{"compound": "MgTe2O5 (010) [Pbcn] covered by Ni3Sn4 (20-1) [C2/m]", "method": "r2SCAN+rVV10 with HSE06 band edges", "remark": "this method failed a lab check: a barrier's change between two metals on one substrate", "electron barrier [eV]": 0.811, "hole barrier [eV]": 2.46}
{"compound": "PtGe contact on AlP (110)", "method": "r2SCAN with HSE06 band edges", "remark": "this method failed a lab check: a barrier's change between two contacts on one III–V crystal; this method failed a lab check: a barrier's change between two nitrides or other such compounds on Si or Ge", "electron barrier [eV]": 1.20, "hole barrier [eV]": 1.06}
{"compound": "GaN–amorphous Al0.8Mg0.2O1.02N0.25 interface", "method": "r2SCAN with hybrid band edges", "remark": "a learned potential made the glass; this method failed a lab check: barrier for electrons", "electron barrier [eV]": 2.07}
{"compound": "Pm-3m MgAg(111) on P4/nmm LaOF(101)", "method": "r2SCAN+rVV10 with HSE06 band edges", "remark": "this method failed a lab check: a barrier's change between two metals on one substrate", "electron barrier [eV]": 2.38, "hole barrier [eV]": 4.01}
{"compound": "AlP (110) [F-43m] covered by TiAl3 (112) [I4/mmm]", "method": "r2SCAN+rVV10 with HSE06 band edges", "remark": "this method failed a lab check: a barrier's change between two metals on one substrate", "electron barrier [eV]": 0.595, "hole barrier [eV]": 1.67}
{"compound": "BaO (100) [Fm-3m] covered by Ti2AlN (0001) [P6_3/mmc], lattice match 2", "method": "r2SCAN+rVV10 with HSE06 band edges", "remark": "this method failed a lab check: a barrier's change between two metals on one substrate", "electron barrier [eV]": 1.04, "hole barrier [eV]": 2.19}
{"compound": "KPrTe2 (10-14) [R-3m] covered by TiN (100) [Fm-3m]", "method": "r2SCAN+rVV10 with HSE06 band edges", "remark": "this method failed a lab check: a barrier's change between two metals on one substrate; 4f levels left out", "electron barrier [eV]": 0.269, "hole barrier [eV]": 1.33}
{"compound": "Cmcm ScSi(001) on F-43m CdSe(110)", "method": "r2SCAN+rVV10 with HSE06 band edges", "remark": "this method failed a lab check: a barrier's change between two metals on one substrate", "electron barrier [eV]": -0.377, "hole barrier [eV]": 1.77}
{"compound": "MoS2 (0001) [R3m] covered by NiSi (001) [Pnma]", "method": "r2SCAN+rVV10 with HSE06 band edges", "remark": "this method failed a lab check: a barrier's change between two metals on one substrate", "electron barrier [eV]": 0.423, "hole barrier [eV]": 0.988}
{"compound": "AgInTe2 (001) [I-42d] covered by CuAu3 (100) [Pm-3m]", "method": "r2SCAN+rVV10 with HSE06 band edges", "remark": "this method failed a lab check: a barrier's change between two metals on one substrate", "electron barrier [eV]": 0.520, "hole barrier [eV]": 0.277}
{"compound": "I4/mmm HfH2(101) on Pnma GeS(100)", "method": "r2SCAN+rVV10 with HSE06 band edges", "remark": "this method failed a lab check: a barrier's change between two metals on one substrate", "electron barrier [eV]": 0.148, "hole barrier [eV]": 1.54}
{"compound": "SrCO3 (100) [Pnma] covered by Ag (111) [Fm-3m]", "method": "r2SCAN+rVV10 with HSE06 band edges", "remark": "this method failed a lab check: a barrier's change between two metals on one substrate", "electron barrier [eV]": 2.97, "hole barrier [eV]": 3.43}
{"compound": "Bi contact on InP (001)", "method": "r2SCAN with HSE06 band edges", "remark": "this method failed a lab check: a barrier's change between two contacts on one III–V crystal; this method failed a lab check: a barrier's change between two nitrides or other such compounds on Si or Ge", "electron barrier [eV]": 0.440, "hole barrier [eV]": 0.897}
{"compound": "Tl contact on CdZnTe2 (110)", "method": "r2SCAN with HSE06 band edges", "remark": "this method failed a lab check: a barrier's change between two contacts on one III–V crystal; this method failed a lab check: a barrier's change between two nitrides or other such compounds on Si or Ge", "electron barrier [eV]": 0.552, "hole barrier [eV]": 0.925}
{"compound": "BaNiO3 (10-10) [P6_3/mmc] covered by Au (100) [Fm-3m]", "method": "r2SCAN+rVV10 with HSE06 band edges", "remark": "this method failed a lab check: a barrier's change between two metals on one substrate", "electron barrier [eV]": 1.62, "hole barrier [eV]": 1.57}
{"compound": "BaHfN2 (001) [P4/nmm] covered by Bi (01-12) [R-3m]", "method": "r2SCAN+rVV10 with HSE06 band edges", "remark": "this method failed a lab check: a barrier's change between two metals on one substrate", "electron barrier [eV]": 1.78, "hole barrier [eV]": 0.363}